Relaxed structures from a DFT study of Cu substituting for Si at the coincidence interface of tetragonal WSi2(110) with N-terminated TiN(111)

They can include metastable forms and reference structures, such as a clean host or a free molecule. Learned potentials proposed many of the starting structures, and made any amorphous part.

A periodic cell (CuN36Si51Ti27W26), relaxed in r2SCAN with the first 30 atoms held:
141
Lattice="9.0291 0 0 4.4596 7.8509 0 0.211 0.8546 23.8092" pbc="T T T"
Ti 1.488 0.871 19.346
Ti 7.527 0.857 19.289
Ti 6.018 3.502 19.304
Ti 9.008 3.496 19.255
Ti 4.458 6.132 19.273
Ti 7.488 6.1 19.286
Ti 10.525 6.139 19.298
Ti 4.536 0.872 19.383
Ti 3.003 3.52 19.427
N 1.38 2.684 20.333
N 7.472 7.735 20.333
N 4.603 2.68 20.39
N 3.004 5.223 20.354
N 8.992 5.24 20.44
N 4.514 7.879 20.362
N 10.48 7.886 20.368
N 7.53 2.649 20.507
N 6.009 5.255 20.503
W 7.517 4.397 21.996
Si 5.136 3.008 22.128
Si 9.947 2.996 22.067
Si 9.708 5.662 22.109
Si 7.502 7.181 22.072
Si 7.518 1.8 22.158
Si 5.261 5.669 22.156
W 2.986 4.462 22.406
W 5.163 8.274 22.364
W 9.798 8.267 22.392
Si 12.005 7.001 22.517
Si 2.984 1.752 22.559
Si 8.381 4.154 0.615
W 8.418 1.559 0.746
Si 6.184 2.875 0.684
W 6.143 5.467 0.742
Si 8.403 6.764 0.75
Si 1.648 0.235 0.826
Si 6.173 0.257 0.76
W 3.927 1.562 0.815
Si 1.632 2.884 0.755
Si 3.902 4.161 0.765
W 10.643 5.474 0.818
Si 3.89 6.796 0.798
Si 2.803 0.902 3.047
Si 7.316 0.907 3.01
Si 5.036 2.203 3.049
Si 9.535 2.202 3.023
W 2.77 3.506 3.047
W 7.283 3.512 3.026
Si 5.033 4.824 3.011
Si 9.532 4.818 3.033
Si 7.258 6.113 3.016
Si 11.761 6.115 3.039
W 4.998 7.433 3.049
W 9.51 7.44 3.046
Si 1.656 0.234 5.317
Si 6.17 0.23 5.3
W 8.427 1.541 5.304
W 3.908 1.551 5.316
Si 1.653 2.857 5.318
Si 6.167 2.858 5.296
Si 3.882 4.154 5.315
Si 8.4 4.154 5.303
W 6.14 5.471 5.305
W 10.659 5.462 5.309
Si 3.878 6.78 5.319
Si 8.398 6.782 5.301
W 9.51 7.421 7.55
Si 2.792 0.884 7.619
Si 7.295 0.882 7.576
Si 5.032 2.189 7.612
Si 9.552 2.196 7.59
W 2.768 3.501 7.621
W 7.297 3.481 7.554
Si 5.021 4.811 7.579
Si 9.538 4.813 7.608
Si 7.256 6.126 7.563
Si 11.77 6.106 7.615
W 4.986 7.443 7.584
W 6.133 5.476 9.698
W 8.398 1.543 9.803
Si 8.291 4.25 9.816
Si 8.382 6.792 9.837
Si 10.63 8.072 9.813
W 3.932 1.503 9.857
Si 1.668 2.745 9.932
Si 6.169 2.869 9.865
Si 3.957 4.176 9.912
W 10.612 5.487 9.881
Si 3.882 6.781 9.877
Si 6.109 8.032 9.933
Cu 5.359 6.601 11.864
W 9.267 3.512 11.981
W 2.875 3.553 12.082
Si 8.077 1.171 12.156
Si 10.447 6.104 12.236
Si 4.349 0.919 12.259
N 10.305 7.801 12.964
N 4.466 2.504 13.209
N 7.638 2.55 13.203
N 9.12 5.269 13.172
N 11.888 5.337 13.165
N 4.359 7.937 13.232
N 1.523 2.577 13.295
N 5.982 5.323 13.289
N 7.606 7.958 13.308
Ti 7.45 4.405 14.149
Ti 4.515 4.387 14.236
Ti 6.02 1.819 14.443
Ti 12.054 6.948 14.431
Ti 6.045 7.035 14.351
Ti 2.951 1.791 14.458
Ti 9.133 1.792 14.52
Ti 10.538 4.337 14.525
Ti 8.936 6.97 14.461
N 6.02 3.524 15.54
N 4.541 0.889 15.641
N 7.522 0.881 15.601
N 8.994 3.528 15.64
N 4.479 6.132 15.574
N 7.487 6.107 15.578
N 1.537 0.864 15.67
N 3.041 3.524 15.654
N 10.514 6.138 15.652
Ti 4.506 2.636 16.849
Ti 7.525 2.637 16.819
Ti 6.009 5.241 16.751
Ti 8.99 5.245 16.802
Ti 1.535 2.607 16.896
Ti 2.983 5.253 16.858
Ti 4.451 7.89 16.861
Ti 7.496 7.894 16.858
Ti 10.521 7.858 16.871
N 7.486 4.379 18.044
N 5.989 6.974 18.031
N 3.029 1.766 18.11
N 6.027 1.771 18.057
N 9.027 1.767 18.062
N 4.515 4.375 18.055
N 10.519 4.378 18.06
N 8.99 6.983 18.054
N 12.007 6.986 18.093

A periodic cell (CuN36Si51Ti27W26), relaxed in r2SCAN with the first 30 atoms held:
141
Lattice="9.0291 0 0 4.4596 7.8509 0 0.211 0.8546 23.8092" pbc="T T T"
Ti 1.488 0.871 19.346
Ti 7.527 0.857 19.289
Ti 6.018 3.502 19.304
Ti 9.008 3.496 19.255
Ti 4.458 6.132 19.273
Ti 7.488 6.1 19.286
Ti 10.525 6.139 19.298
Ti 4.536 0.872 19.383
Ti 3.003 3.52 19.427
N 1.38 2.684 20.333
N 7.472 7.735 20.333
N 4.603 2.68 20.39
N 3.004 5.223 20.354
N 8.992 5.24 20.44
N 4.514 7.879 20.362
N 10.48 7.886 20.368
N 7.53 2.649 20.507
N 6.009 5.255 20.503
W 7.517 4.397 21.996
Si 5.136 3.008 22.128
Si 9.947 2.996 22.067
Si 9.708 5.662 22.109
Si 7.502 7.181 22.072
Si 7.518 1.8 22.158
Si 5.261 5.669 22.156
W 2.986 4.462 22.406
W 5.163 8.274 22.364
W 9.798 8.267 22.392
Si 12.005 7.001 22.517
Si 2.984 1.752 22.559
Si 8.386 4.164 0.615
W 8.424 1.569 0.735
Si 1.634 2.893 0.75
Si 6.189 2.885 0.677
W 6.148 5.479 0.734
Si 8.408 6.774 0.747
Si 1.653 0.245 0.823
Si 6.18 0.269 0.753
W 3.933 1.572 0.807
Si 3.909 4.171 0.758
W 10.648 5.483 0.814
Si 3.894 6.805 0.794
Si 2.812 0.919 3.036
Si 7.326 0.924 3.006
Si 5.049 2.221 3.039
Si 9.543 2.217 3.017
W 2.779 3.522 3.034
W 7.293 3.528 3.008
Si 5.042 4.84 3.001
Si 9.54 4.835 3.026
Si 7.268 6.132 3.009
Si 11.771 6.134 3.032
W 5.007 7.451 3.037
W 9.521 7.458 3.034
Si 1.67 0.258 5.3
Si 6.188 0.258 5.293
W 3.925 1.571 5.292
W 8.435 1.568 5.289
Si 1.663 2.879 5.301
Si 6.181 2.878 5.295
Si 3.894 4.178 5.297
Si 8.414 4.176 5.292
W 6.155 5.489 5.273
W 10.668 5.489 5.289
Si 3.887 6.803 5.314
Si 8.416 6.809 5.297
W 7.304 3.521 7.549
Si 5.027 4.836 7.541
Si 7.302 6.17 7.508
W 9.522 7.447 7.527
W 5.003 7.467 7.538
Si 2.803 0.921 7.615
Si 7.303 0.903 7.633
Si 5.042 2.195 7.606
Si 9.57 2.227 7.571
W 2.777 3.528 7.551
Si 9.556 4.834 7.614
Si 11.763 6.142 7.614
W 6.139 5.528 9.644
W 8.515 1.606 9.807
Si 6.197 2.768 9.791
Si 3.937 4.198 9.819
Si 8.313 4.284 9.815
Si 3.829 6.878 9.793
Si 8.468 6.859 9.8
W 3.886 1.601 9.85
Si 1.702 2.797 9.934
W 10.655 5.38 9.89
Si 6.129 8.054 9.867
Cu 10.663 8.078 10.141
Si 5.332 4.957 11.774
W 9.314 3.5 12.01
Si 8.169 1.146 12.136
W 3.032 3.596 12.102
Si 4.335 0.887 12.249
Si 10.449 6.106 12.239
N 10.271 7.78 12.989
N 4.489 2.439 13.234
N 7.637 2.529 13.186
N 9.12 5.257 13.182
N 11.854 5.387 13.217
N 1.543 2.597 13.285
N 5.984 5.233 13.322
N 7.571 7.931 13.29
N 4.367 7.952 13.293
Ti 7.545 4.32 14.232
Ti 6.02 7.069 14.252
Ti 2.943 1.782 14.442
Ti 6.026 1.798 14.43
Ti 4.442 4.331 14.358
Ti 12.056 6.96 14.444
Ti 9.119 1.785 14.528
Ti 10.544 4.35 14.514
Ti 8.934 6.945 14.474
N 4.531 0.874 15.64
N 7.513 0.882 15.62
N 6.015 3.493 15.571
N 8.988 3.532 15.642
N 4.472 6.127 15.578
N 7.466 6.103 15.571
N 1.536 0.84 15.652
N 3.035 3.508 15.672
N 10.503 6.134 15.662
Ti 7.514 2.623 16.837
Ti 6.009 5.245 16.761
Ti 8.976 5.244 16.821
Ti 1.529 2.622 16.872
Ti 4.501 2.616 16.866
Ti 2.965 5.248 16.867
Ti 4.453 7.88 16.857
Ti 7.479 7.873 16.852
Ti 10.512 7.859 16.876
N 7.48 4.377 18.048
N 5.985 6.969 18.032
N 3.02 1.757 18.104
N 6.022 1.765 18.067
N 9.026 1.761 18.061
N 4.506 4.369 18.057
N 10.513 4.375 18.066
N 8.984 6.981 18.055
N 12.005 6.986 18.096

A periodic cell (CuN36Si51Ti27W26), relaxed in r2SCAN with the first 30 atoms held:
141
Lattice="9.0291 0 0 4.4596 7.8509 0 0.211 0.8546 23.8092" pbc="T T T"
Ti 1.488 0.871 19.346
Ti 7.527 0.857 19.289
Ti 6.018 3.502 19.304
Ti 9.008 3.496 19.255
Ti 4.458 6.132 19.273
Ti 7.488 6.1 19.286
Ti 10.525 6.139 19.298
Ti 4.536 0.872 19.383
Ti 3.003 3.52 19.427
N 1.38 2.684 20.333
N 7.472 7.735 20.333
N 4.603 2.68 20.39
N 3.004 5.223 20.354
N 8.992 5.24 20.44
N 4.514 7.879 20.362
N 10.48 7.886 20.368
N 7.53 2.649 20.507
N 6.009 5.255 20.503
W 7.517 4.397 21.996
Si 5.136 3.008 22.128
Si 9.947 2.996 22.067
Si 9.708 5.662 22.109
Si 7.502 7.181 22.072
Si 7.518 1.8 22.158
Si 5.261 5.669 22.156
W 2.986 4.462 22.406
W 5.163 8.274 22.364
W 9.798 8.267 22.392
Si 12.005 7.001 22.517
Si 2.984 1.752 22.559
Si 8.386 4.174 0.611
W 8.423 1.579 0.735
Si 6.19 2.896 0.674
W 6.148 5.489 0.738
Si 8.409 6.784 0.747
Si 1.652 0.257 0.821
Si 6.179 0.278 0.752
W 3.933 1.583 0.806
Si 10.665 2.904 0.75
Si 3.907 4.181 0.758
W 10.649 5.493 0.815
Si 3.893 6.816 0.793
Si 2.815 0.939 3.034
Si 7.328 0.944 3.003
Si 5.049 2.24 3.033
Si 9.544 2.237 3.012
W 2.781 3.54 3.038
W 7.295 3.546 3.014
Si 5.044 4.859 3
Si 9.542 4.853 3.025
Si 7.267 6.149 3.006
Si 11.769 6.151 3.028
W 5.007 7.471 3.039
W 9.523 7.477 3.037
Si 1.672 0.286 5.294
Si 6.189 0.282 5.292
W 3.93 1.6 5.301
W 8.441 1.595 5.297
Si 1.664 2.905 5.307
Si 6.187 2.91 5.284
Si 3.894 4.202 5.296
Si 8.414 4.202 5.294
W 6.156 5.521 5.285
W 10.669 5.511 5.298
Si 3.892 6.83 5.298
Si 8.42 6.834 5.281
Si 5.035 4.875 7.55
Si 7.301 6.196 7.516
W 5.012 7.5 7.548
Si 2.83 0.96 7.573
Si 7.331 0.96 7.582
Si 5.06 2.252 7.59
Si 9.556 2.258 7.619
W 2.779 3.559 7.594
W 7.304 3.571 7.551
Si 9.555 4.866 7.611
Si 11.776 6.164 7.574
W 9.542 7.484 7.557
W 6.127 5.576 9.666
W 3.981 1.57 9.841
W 8.465 1.65 9.807
Si 3.938 4.221 9.843
Si 8.311 4.33 9.846
Si 8.405 6.848 9.845
Si 3.832 6.896 9.78
Si 6.174 8.145 9.768
Si 10.671 8.142 9.824
Si 6.226 2.909 9.852
W 10.634 5.527 9.886
Si 1.742 2.825 9.964
Cu 4.969 7.612 11.641
Si 5.288 5.037 11.819
W 9.187 3.358 12.03
W 3.022 3.62 12.101
Si 4.343 0.875 12.275
Si 10.407 6.12 12.273
N 10.224 7.767 13.006
N 4.473 2.444 13.223
N 1.522 2.574 13.25
N 7.638 2.658 13.227
N 9.105 5.209 13.173
N 11.815 5.386 13.226
N 7.557 7.924 13.297
N 5.987 5.208 13.362
N 4.469 7.825 13.419
Ti 6.169 1.871 14.287
Ti 7.543 4.389 14.285
Ti 6.029 7.038 14.304
Ti 9.07 1.712 14.383
Ti 4.431 4.312 14.368
Ti 12.077 6.971 14.42
Ti 2.93 1.767 14.451
Ti 10.53 4.34 14.507
Ti 8.933 6.977 14.521
N 4.521 0.868 15.648
N 7.509 0.883 15.585
N 6.016 3.479 15.572
N 9.001 3.507 15.648
N 4.462 6.098 15.61
N 7.47 6.102 15.614
N 1.52 0.849 15.657
N 3.023 3.495 15.664
N 10.501 6.125 15.66
Ti 7.521 2.611 16.82
Ti 6.02 5.228 16.79
Ti 8.989 5.252 16.844
Ti 4.458 7.883 16.85
Ti 1.532 2.619 16.874
Ti 4.49 2.595 16.856
Ti 2.951 5.228 16.866
Ti 7.474 7.837 16.877
Ti 10.504 7.859 16.863
N 5.975 6.965 18.043
N 3.017 1.753 18.1
N 6.027 1.76 18.059
N 9.022 1.755 18.057
N 4.506 4.361 18.056
N 7.481 4.368 18.053
N 10.517 4.364 18.072
N 8.988 6.982 18.063
N 12.004 6.988 18.087

A periodic cell (CuN36Si51Ti27W26), relaxed in r2SCAN with the first 30 atoms held:
141
Lattice="9.0291 0 0 4.4596 7.8509 0 0.211 0.8546 23.8092" pbc="T T T"
Ti 1.488 0.871 19.346
Ti 7.527 0.857 19.289
Ti 6.018 3.502 19.304
Ti 9.008 3.496 19.255
Ti 4.458 6.132 19.273
Ti 7.488 6.1 19.286
Ti 10.525 6.139 19.298
Ti 4.536 0.872 19.383
Ti 3.003 3.52 19.427
N 1.38 2.684 20.333
N 7.472 7.735 20.333
N 4.603 2.68 20.39
N 3.004 5.223 20.354
N 8.992 5.24 20.44
N 4.514 7.879 20.362
N 10.48 7.886 20.368
N 7.53 2.649 20.507
N 6.009 5.255 20.503
W 7.517 4.397 21.996
Si 5.136 3.008 22.128
Si 9.947 2.996 22.067
Si 9.708 5.662 22.109
Si 7.502 7.181 22.072
Si 7.518 1.8 22.158
Si 5.261 5.669 22.156
W 2.986 4.462 22.406
W 5.163 8.274 22.364
W 9.798 8.267 22.392
Si 12.005 7.001 22.517
Si 2.984 1.752 22.559
Si 8.385 4.169 0.615
W 8.423 1.574 0.733
Si 6.188 2.89 0.679
W 6.147 5.485 0.734
Si 8.406 6.779 0.748
Si 1.653 0.252 0.823
Si 6.179 0.274 0.755
W 3.932 1.578 0.806
Si 10.663 2.898 0.752
Si 3.907 4.176 0.759
W 10.647 5.488 0.813
Si 3.892 6.811 0.795
Si 2.812 0.931 3.043
Si 7.322 0.934 3.007
Si 5.045 2.231 3.041
Si 9.541 2.229 3.015
W 2.777 3.532 3.033
W 7.292 3.538 3.008
Si 5.04 4.849 3.003
Si 9.537 4.844 3.029
Si 7.267 6.141 3.008
Si 11.769 6.144 3.031
W 5.005 7.462 3.035
W 9.52 7.469 3.032
Si 1.67 0.272 5.3
Si 6.182 0.275 5.306
W 3.926 1.589 5.299
W 8.434 1.582 5.282
Si 1.66 2.894 5.302
Si 6.176 2.895 5.291
Si 3.894 4.19 5.305
Si 8.413 4.193 5.31
W 6.153 5.505 5.27
W 10.666 5.505 5.284
Si 3.885 6.814 5.301
Si 8.416 6.826 5.287
W 7.323 3.55 7.52
Si 5.037 4.846 7.545
Si 7.294 6.19 7.505
W 4.995 7.496 7.516
Si 2.807 0.937 7.602
Si 7.312 0.951 7.591
Si 9.567 2.244 7.584
W 2.768 3.549 7.571
Si 9.547 4.855 7.616
Si 11.775 6.152 7.602
W 9.53 7.468 7.557
Si 5.065 2.252 7.685
W 6.112 5.615 9.625
Si 6.193 0.354 9.814
W 8.5 1.518 9.812
Si 3.985 4.158 9.803
Si 8.245 4.255 9.808
Si 3.889 6.838 9.818
Si 6.128 8.096 9.841
W 3.897 1.523 9.86
Si 1.702 2.804 9.939
W 10.629 5.502 9.887
Si 8.384 6.808 9.859
Cu 6.22 2.979 10.125
Si 5.35 4.926 11.748
W 9.293 3.472 11.99
W 3.047 3.582 12.086
Si 8.174 1.126 12.154
Si 10.435 6.1 12.25
Si 4.336 0.858 12.255
N 10.263 7.768 12.987
N 4.484 2.422 13.228
N 7.64 2.513 13.192
N 9.114 5.242 13.185
N 11.838 5.367 13.223
N 1.542 2.605 13.272
N 5.992 5.214 13.313
N 4.374 7.936 13.307
N 7.565 7.919 13.297
Ti 7.543 4.312 14.227
Ti 6.019 7.052 14.248
Ti 4.437 4.325 14.328
Ti 2.936 1.776 14.443
Ti 6.019 1.787 14.433
Ti 12.056 6.948 14.45
Ti 9.115 1.778 14.539
Ti 10.53 4.342 14.524
Ti 8.932 6.94 14.484
N 4.53 0.868 15.64
N 7.511 0.871 15.621
N 6.011 3.485 15.567
N 8.985 3.524 15.644
N 4.471 6.115 15.573
N 7.463 6.093 15.572
N 1.536 0.83 15.652
N 3.038 3.503 15.665
N 10.503 6.126 15.661
Ti 7.52 2.618 16.835
Ti 6.007 5.234 16.76
Ti 8.975 5.236 16.822
Ti 1.528 2.616 16.874
Ti 4.5 2.609 16.863
Ti 2.964 5.238 16.866
Ti 4.455 7.875 16.858
Ti 7.479 7.868 16.852
Ti 10.51 7.852 16.878
N 7.478 4.373 18.049
N 5.984 6.964 18.032
N 3.019 1.754 18.103
N 6.022 1.762 18.065
N 9.026 1.757 18.064
N 4.506 4.365 18.056
N 10.513 4.37 18.067
N 8.983 6.978 18.056
N 12.006 6.982 18.095

A periodic cell (CuN36Si51Ti27W26), relaxed in r2SCAN with the first 30 atoms held:
141
Lattice="9.0291 0 0 4.4596 7.8509 0 0.211 0.8546 23.8092" pbc="T T T"
Ti 1.488 0.871 19.346
Ti 7.527 0.857 19.289
Ti 6.018 3.502 19.304
Ti 9.008 3.496 19.255
Ti 4.458 6.132 19.273
Ti 7.488 6.1 19.286
Ti 10.525 6.139 19.298
Ti 4.536 0.872 19.383
Ti 3.003 3.52 19.427
N 1.38 2.684 20.333
N 7.472 7.735 20.333
N 4.603 2.68 20.39
N 3.004 5.223 20.354
N 8.992 5.24 20.44
N 4.514 7.879 20.362
N 10.48 7.886 20.368
N 7.53 2.649 20.507
N 6.009 5.255 20.503
W 7.517 4.397 21.996
Si 5.136 3.008 22.128
Si 9.947 2.996 22.067
Si 9.708 5.662 22.109
Si 7.502 7.181 22.072
Si 7.518 1.8 22.158
Si 5.261 5.669 22.156
W 2.986 4.462 22.406
W 5.163 8.274 22.364
W 9.798 8.267 22.392
Si 12.005 7.001 22.517
Si 2.984 1.752 22.559
Si 8.389 4.162 0.614
W 8.427 1.566 0.734
Si 6.192 2.883 0.678
W 6.15 5.477 0.734
Si 8.409 6.771 0.748
Si 1.655 0.243 0.823
Si 6.182 0.266 0.754
W 3.936 1.57 0.805
Si 1.638 2.891 0.752
Si 3.911 4.168 0.759
W 10.65 5.481 0.814
Si 3.895 6.803 0.795
Si 2.815 0.914 3.038
Si 7.329 0.918 3.008
Si 5.052 2.216 3.038
Si 9.549 2.213 3.015
W 2.783 3.517 3.033
W 7.298 3.524 3.005
Si 5.045 4.836 3.004
Si 9.547 4.831 3.033
Si 7.273 6.127 3.008
Si 11.775 6.128 3.032
W 5.011 7.447 3.037
W 9.526 7.454 3.032
Si 6.195 0.246 5.305
Si 1.679 0.253 5.315
W 3.933 1.565 5.29
W 8.44 1.564 5.281
Si 1.669 2.872 5.305
Si 6.184 2.873 5.283
Si 3.899 4.173 5.306
Si 8.419 4.17 5.293
W 6.163 5.481 5.271
W 10.678 5.483 5.294
Si 3.894 6.793 5.309
Si 8.426 6.803 5.285
W 7.314 3.507 7.529
Si 5.03 4.846 7.549
Si 7.309 6.159 7.506
W 5.031 7.472 7.508
Si 2.814 0.909 7.614
Si 7.341 0.895 7.589
Si 5.051 2.208 7.601
Si 9.576 2.214 7.591
W 2.784 3.512 7.574
Si 9.57 4.831 7.589
W 9.542 7.447 7.552
Si 11.82 6.137 7.694
W 6.194 5.462 9.63
W 8.423 1.677 9.818
Si 6.176 2.874 9.838
Si 3.89 4.319 9.814
Si 8.345 4.275 9.764
Si 6.051 8.001 9.828
Si 10.752 8.024 9.801
W 3.958 1.526 9.857
W 10.576 5.451 9.891
Si 8.378 6.821 9.857
Si 1.731 2.764 9.951
Cu 3.946 6.848 10.125
Si 5.313 4.981 11.76
W 9.318 3.482 11.984
Si 8.155 1.141 12.143
W 3.039 3.595 12.102
Si 10.427 6.107 12.246
Si 4.348 0.874 12.251
N 10.268 7.778 12.982
N 4.485 2.437 13.232
N 7.639 2.533 13.192
N 9.114 5.243 13.185
N 11.841 5.387 13.215
N 1.536 2.606 13.278
N 5.976 5.25 13.317
N 7.571 7.932 13.291
N 4.365 7.955 13.301
Ti 7.53 4.327 14.235
Ti 4.439 4.335 14.341
Ti 6.018 7.07 14.251
Ti 2.939 1.784 14.439
Ti 6.018 1.802 14.431
Ti 12.055 6.959 14.444
Ti 9.11 1.787 14.538
Ti 10.536 4.351 14.519
Ti 8.929 6.951 14.482
N 4.527 0.875 15.641
N 7.508 0.882 15.619
N 6.01 3.497 15.568
N 8.984 3.535 15.642
N 4.468 6.127 15.577
N 7.462 6.104 15.57
N 1.534 0.843 15.651
N 3.034 3.51 15.666
N 10.5 6.135 15.662
Ti 7.516 2.626 16.837
Ti 6.007 5.245 16.76
Ti 8.973 5.244 16.821
Ti 1.527 2.623 16.873
Ti 4.499 2.618 16.861
Ti 2.962 5.246 16.867
Ti 4.452 7.883 16.858
Ti 7.476 7.874 16.85
Ti 10.512 7.86 16.875
N 7.477 4.379 18.049
N 5.984 6.969 18.032
N 3.019 1.758 18.103
N 6.021 1.766 18.066
N 9.025 1.762 18.063
N 4.505 4.37 18.057
N 10.512 4.376 18.066
N 8.983 6.983 18.055
N 12.005 6.986 18.095

A periodic cell (CuN36Si51Ti27W26), relaxed in r2SCAN with the first 30 atoms held:
141
Lattice="9.0291 0 0 4.4596 7.8509 0 0.211 0.8546 23.8092" pbc="T T T"
Ti 1.488 0.871 19.346
Ti 7.527 0.857 19.289
Ti 6.018 3.502 19.304
Ti 9.008 3.496 19.255
Ti 4.458 6.132 19.273
Ti 7.488 6.1 19.286
Ti 10.525 6.139 19.298
Ti 4.536 0.872 19.383
Ti 3.003 3.52 19.427
N 1.38 2.684 20.333
N 7.472 7.735 20.333
N 4.603 2.68 20.39
N 3.004 5.223 20.354
N 8.992 5.24 20.44
N 4.514 7.879 20.362
N 10.48 7.886 20.368
N 7.53 2.649 20.507
N 6.009 5.255 20.503
W 7.517 4.397 21.996
Si 5.136 3.008 22.128
Si 9.947 2.996 22.067
Si 9.708 5.662 22.109
Si 7.502 7.181 22.072
Si 7.518 1.8 22.158
Si 5.261 5.669 22.156
W 2.986 4.462 22.406
W 5.163 8.274 22.364
W 9.798 8.267 22.392
Si 12.005 7.001 22.517
Si 2.984 1.752 22.559
Si 8.385 4.167 0.612
W 8.422 1.571 0.731
Si 6.187 2.888 0.675
Si 10.662 2.895 0.748
W 6.146 5.482 0.731
Si 8.405 6.776 0.745
Si 1.651 0.248 0.82
Si 6.177 0.271 0.753
W 3.931 1.575 0.804
Si 3.906 4.173 0.758
W 10.645 5.485 0.811
Si 3.891 6.808 0.793
Si 2.807 0.924 3.034
Si 7.322 0.928 3.002
Si 5.044 2.225 3.035
Si 9.541 2.223 3.012
W 2.775 3.527 3.03
W 7.29 3.532 3.002
Si 5.039 4.845 2.999
Si 9.536 4.838 3.025
Si 7.265 6.136 3.005
Si 11.765 6.136 3.031
W 5.003 7.456 3.031
W 9.517 7.462 3.027
Si 1.669 0.263 5.3
Si 6.179 0.258 5.288
W 3.918 1.575 5.284
W 8.434 1.572 5.277
Si 1.655 2.884 5.31
Si 6.174 2.885 5.286
Si 3.886 4.18 5.293
Si 8.412 4.185 5.291
W 6.149 5.498 5.265
W 10.662 5.493 5.29
Si 3.885 6.808 5.298
Si 8.409 6.812 5.287
W 7.279 3.514 7.494
Si 5.017 4.846 7.529
Si 7.3 6.151 7.52
W 4.999 7.483 7.521
W 9.52 7.464 7.546
Si 2.804 0.927 7.609
Si 7.31 0.919 7.565
Si 5.045 2.225 7.591
Si 9.552 2.243 7.601
W 2.771 3.527 7.574
Si 11.773 6.144 7.592
Si 9.532 4.838 7.662
W 6.094 5.554 9.63
W 8.459 1.501 9.812
Si 6.28 2.943 9.823
Si 3.924 4.198 9.82
Si 8.386 6.734 9.817
Si 3.902 6.822 9.825
Si 6.142 8.074 9.848
Si 10.649 8.111 9.825
W 3.967 1.551 9.854
Cu 8.345 4.223 9.856
W 10.694 5.535 9.881
Si 1.649 2.836 9.951
Si 5.349 4.909 11.768
W 9.291 3.49 12.048
W 3.05 3.586 12.098
Si 8.144 1.128 12.155
Si 10.461 6.112 12.246
Si 4.35 0.876 12.251
N 10.281 7.781 12.987
N 4.492 2.433 13.237
N 7.641 2.527 13.188
N 9.133 5.259 13.186
N 11.856 5.375 13.224
N 1.537 2.6 13.277
N 5.989 5.228 13.319
N 4.369 7.947 13.306
N 7.578 7.927 13.288
Ti 7.554 4.325 14.243
Ti 6.025 7.064 14.243
Ti 2.939 1.786 14.438
Ti 6.025 1.799 14.44
Ti 4.445 4.333 14.35
Ti 10.545 4.354 14.531
Ti 8.937 6.945 14.481
Ti 12.061 6.952 14.452
Ti 9.108 1.773 14.552
N 4.531 0.874 15.641
N 7.512 0.877 15.623
N 6.015 3.492 15.575
N 8.989 3.531 15.648
N 4.475 6.123 15.579
N 7.466 6.102 15.571
N 1.539 0.836 15.651
N 3.039 3.504 15.671
N 10.505 6.133 15.664
Ti 7.518 2.624 16.841
Ti 6.011 5.241 16.762
Ti 8.976 5.243 16.824
Ti 1.527 2.622 16.871
Ti 4.497 2.613 16.867
Ti 2.965 5.24 16.868
Ti 4.457 7.879 16.859
Ti 7.48 7.873 16.85
Ti 10.517 7.857 16.874
N 5.986 6.967 18.033
N 3.02 1.756 18.104
N 6.023 1.764 18.067
N 9.027 1.758 18.065
N 4.508 4.369 18.058
N 7.479 4.378 18.051
N 10.515 4.373 18.068
N 8.984 6.982 18.055
N 12.006 6.985 18.097
